{"formula": "Zr4SiGeAs2Te4", "sg": "I-42m", "xc": "BEEF-vdW", "average DOS within approximately ±0.4 eV of the Fermi level [states/eV per atom]": 0.356}
{"formula": "monoclinic Ti₃WGeSi₇", "sg": "P2, No. 3", "case": "neutral V_Ti (next to 10 Si, 2 Ti and 2 W), cell size N_atoms = 36", "xc": "r2SCAN+SOC", "average DOS within approximately ±0.4 eV of the Fermi level [states/eV per atom]": 0.325}
{"formula": "orthorhombic CoCuAl₆", "sg": "Pmmm, No. 47", "case": "neutral Cu_Co, cell size N_atoms = 32", "xc": "r2SCAN+rVV10", "average DOS within approximately ±0.4 eV of the Fermi level [states/eV per atom]": 0.409}
{"formula": "triple perovskite barium cobalt tantalate", "case": "neutral V_O (next to 2 Ta), cell size N_atoms = 30", "xc": "HSE", "average DOS within approximately ±0.4 eV of the Fermi level [states/eV per atom]": 0.087, "spin polarization ratio near the Fermi energy [%]": -15.94, "net μ_spin per cell [Bohr magnetons]": 5.576, "largest local magnetic moment (spin contribution) [Bohr magnetons]": 2.674}
{"formula": "cubic TiRh₃", "sg": "Pm3̄m, No. 221", "case": "Cr_Ti, site fraction 1/8", "xc": "HSE", "average DOS within approximately ±0.4 eV of the Fermi level [states/eV per atom]": 0.475}
{"formula": "rhombohedral Hf₃Zr₃NbN₈", "sg": "R3̄m, No. 166", "case": "neutral V_Zr, cell size N_atoms = 30", "xc": "r²SCAN", "average DOS within approximately ±0.4 eV of the Fermi level [states/eV per atom]": 0.217}
{"formula": "tetragonal Y₄Ge₂N", "sg": "I4/mmm, No. 139", "xc": "GGA-PBEsol", "average DOS within approximately ±0.4 eV of the Fermi level [states/eV per atom]": 0.603}
{"formula": "orthorhombic ordered Sn₀.₆Ge₀.₄", "sg": "F222, No. 22", "xc": "SOGGA", "average DOS within approximately ±0.4 eV of the Fermi level [states/eV per atom]": 0.100}
{"formula": "cubic Y₄FeGa₁₂", "sg": "Im3̄m, No. 229", "case": "neutral Yᵢ, cell size N_atoms = 34", "xc": "GAM", "average DOS within approximately ±0.4 eV of the Fermi level [states/eV per atom]": 0.396, "spin polarization ratio near the Fermi energy [%]": -17.56, "largest local magnetic moment (spin contribution) [Bohr magnetons]": 1.722}
{"formula": "tetragonal BaZnIn₆", "sg": "P4/mmm, No. 123", "case": "neutral Baᵢ, cell size N_atoms = 32", "xc": "HSE", "average DOS within approximately ±0.4 eV of the Fermi level [states/eV per atom]": 0.288}
{"formula": "tetragonal Sc₂Ru₄GaIn", "sg": "P4/mmm, No. 123", "xc": "GGA-PBEsol", "average DOS within approximately ±0.4 eV of the Fermi level [states/eV per atom]": 1.060}
{"formula": "Ca2Pd3Sb2", "sg": "C2/m", "case": "neutral Sb-on-Ca antisite, 28-atom cell", "xc": "r2SCAN+SOC", "average DOS within approximately ±0.4 eV of the Fermi level [states/eV per atom]": 0.373}
{"formula": "cubic platinum diselenide", "sg": "Pa3̄, No. 205", "xc": "rMS-RPBEl", "average DOS within approximately ±0.4 eV of the Fermi level [states/eV per atom]": 0.584}
{"formula": "Cu5Al4", "sg": "I4/mmm", "xc": "r²SCAN", "average DOS within approximately ±0.4 eV of the Fermi level [states/eV per atom]": 0.283}
{"formula": "cubic Ta₃Al", "sg": "Pm3̄n, No. 223", "xc": "HSE", "average DOS within approximately ±0.4 eV of the Fermi level [states/eV per atom]": 0.988}
{"formula": "tetragonal PtNiSi", "sg": "P4/nmm, No. 129", "xc": "GGA-PBEsol", "average DOS within approximately ±0.4 eV of the Fermi level [states/eV per atom]": 0.179}
{"formula": "cubic MgYCu₂", "sg": "Fm3̄m, No. 225", "case": "Pd_Cu, Pd doping level: 6.25%", "xc": "r²SCAN", "average DOS within approximately ±0.4 eV of the Fermi level [states/eV per atom]": 0.613}
{"formula": "Ti5Se4", "sg": "I4/m", "case": "Te substituting for Se, 1 in 12", "xc": "r²SCAN", "average DOS within approximately ±0.4 eV of the Fermi level [states/eV per atom]": 0.752}
{"formula": "tetragonal TaV₂W₂Si₁₀", "sg": "I4/mmm, No. 139", "case": "Mo_W, Mo doping level: 25%", "xc": "r²SCAN", "average DOS within approximately ±0.4 eV of the Fermi level [states/eV per atom]": 0.273}
{"formula": "famatinite-type Cu₃SbSe₄", "case": "Si_Cu (site 2 of 2), site fraction 1/24", "xc": "GGA-PBEsol", "average DOS within approximately ±0.4 eV of the Fermi level [states/eV per atom]": 0.411}
{"formula": "tetragonal HfTi₃C₂N₂", "sg": "P4/mmm, No. 123", "case": "Sn_Ti (next to 4 C and 2 N), site fraction 1/12", "xc": "MS2", "average DOS within approximately ±0.4 eV of the Fermi level [states/eV per atom]": 0.284}
{"formula": "orthorhombic Rh₂Sb", "sg": "Pnma, No. 62", "case": "(100) surface plane, thickness t = 5.7 Å", "xc": "r²SCAN", "average DOS within approximately ±0.4 eV of the Fermi level [states/eV per atom]": 0.943}
{"formula": "cubic indium monotelluride", "sg": "Fm3̄m, No. 225", "case": "Bi_In, site fraction 1/16", "xc": "HSE12s", "average DOS within approximately ±0.4 eV of the Fermi level [states/eV per atom]": 0.406}
{"formula": "monoclinic ordered Sn₀.₁₂₅Si₀.₈₇₅", "sg": "P2₁/m, No. 11", "xc": "LDA", "average DOS within approximately ±0.4 eV of the Fermi level [states/eV per atom]": 0.123}